Calculated properties

Cu2PbZrS4 (Pm) was studied in DFT (PBE) (remark: doubtful: the gap is so narrow that the bands may be inverted), where its hole mass (harmonic mean over directions) equals 0.603 m_e.
Within DFT (PBEsol), Pb2SnTiO6 (P21/c) (+3% equibiaxial strain in (001), other strain components zero) (remark: doubtful) is found to have a hole mass (harmonic mean over directions) of 0.986 m_e and an energy relative to the unstrained cell of 26.67 meV/atom.
Mg3SSeTe (P3m1) (+1% strain along [11-20], no Poisson relaxation) was studied in r2SCAN+rVV10, where its hole mass (harmonic mean over directions) equals 0.518 m_e.
Within DFT (PBEsol), GeSi2O6 (C222) (+1% strain applied along the [001] axis) (remark: doubtful) is found to have a hole mass (harmonic mean over directions) of 2.777 m_e.
Within DFT (PBE), SnGe3Si2N8 (Pm) (+1.5% [010]/[001] shear strain) is found to have a hole mass (harmonic mean over directions) of 1.554 m_e, an energy relative to the unstrained cell of 0.530 meV/atom and a shear stress of 0.803 GPa.
Within PBE+U+D4, Cs2AuCuO2 (C2/m) is found to have a hole mass (harmonic mean over directions) of 0.682 m_e, a shear modulus (Hill average) of 6.01 GPa, a Young's modulus (Hill average) of 16.26 GPa, a Poisson's ratio (Hill average) of 0.353 and a longitudinal speed of sound in a polycrystal of 2.205 km/s.
ZnSiO3 (R32) (+2% equibiaxial strain in (0001), other strain components zero) was studied in DFT (PBE) (remark: doubtful), where its hole mass (harmonic mean over directions) equals 2.371 m_e.
Li2BiNbO6 (R3) (-1% biaxial strain in the (0001) plane) was studied in DFT (PBEsol) (remark: doubtful), where its hole mass (harmonic mean over directions) equals 2.545 m_e.
PbGe3S4 (Pm) was studied in r2SCAN+rVV10, where its hole mass (harmonic mean over directions) equals 1.212 m_e.
Within DFT (PBEsol), HfSn2SiO8 (Cmm2) (-2.25% strain applied along the [010] axis) is found to have a hole mass (harmonic mean over directions) of 1.630 m_e, an energy relative to the unstrained cell of 8.608 meV/atom and a uniaxial stress, positive in tension of -10.88 GPa.
LuInTa2O8 (P2) (-1.5% isotropic strain within the (001) plane) was studied in DFT-LDA, where its hole mass (harmonic mean over directions) equals 1.418 m_e, its energy relative to the unstrained cell equals 4.818 meV/atom and its mean in-plane stress, positive in tension equals -4.418 GPa.
CdHfSi2O7 (C2) (-1.6% isotropic strain within the (100) plane) was studied in DFT (PBEsol), where its hole mass (harmonic mean over directions) equals 1.880 m_e, its energy relative to the unstrained cell equals 4.366 meV/atom and its mean in-plane stress, positive in tension equals -3.360 GPa.
rhombohedral Al4C3 was studied in revPBE, where its hole mass (harmonic mean over directions) equals 0.741 m_e.
Within DFT (PBEsol), Ga3PAs2 (Pmm2) is found to have a hole mass (harmonic mean over directions) of 0.123 m_e.
B1 CsF (at 2 GPa) was studied in DFT-LDA, where its hole mass (harmonic mean over directions) equals 1.594 m_e.
Al3TaO7 (C2221) was studied in DFT (PBEsol) (remark: doubtful), where its hole mass (harmonic mean over directions) equals 1.820 m_e.
InSc3N4 (Pmm2) (+1% isotropic strain within the (001) plane) was studied in r2SCAN meta-GGA (remark: doubtful), where its hole mass (harmonic mean over directions) equals 0.726 m_e.
AlBNAs (P-6m2) was studied in LDA (VWN) (remark: doubtful), where its hole mass (harmonic mean over directions) equals 0.224 m_e.
Within GFN1-xTB (tight binding), W3MoSe8 (Pmm2) (+4.5% equibiaxial strain in (010), other strain components zero) is found to have a hole mass (harmonic mean over directions) of 0.638 m_e, an energy relative to the unstrained cell of 43.04 meV/atom and a mean in-plane stress, positive in tension of 7.373 GPa.
SnGeSi2O8 (Immm) (-2% strain applied along the [100] axis) was studied in DFT (PBEsol), where its hole mass (harmonic mean over directions) equals 1.323 m_e, its energy relative to the unstrained cell equals 5.452 meV/atom and its uniaxial stress, positive in tension equals -9.272 GPa.
KMgP (P4/nmm) was studied in DFT (PBEsol) (remark: doubtful), where its hole mass (harmonic mean over directions) equals 0.734 m_e.
Within DFT (PBE), GeSi3O8 (C2/m) (+1.5% isotropic strain within the (010) plane) is found to have a hole mass (harmonic mean over directions) of 1.377 m_e.
Within DFT (PBEsol), YAl4N5 (C2/m) is found to have a hole mass (harmonic mean over directions) of 0.501 m_e, a shear modulus (Hill average) of 128.8 GPa, a Young's modulus (Hill average) of 314.1 GPa, a Poisson's ratio (Hill average) of 0.219 and a longitudinal speed of sound in a polycrystal of 8.842 km/s.
Al6P2As3Sb (Cm) (same cell size and shape as Ga6P2As3Sb) was studied in DFT (PBE) (remark: doubtful), where its hole mass (harmonic mean over directions) equals 0.289 m_e.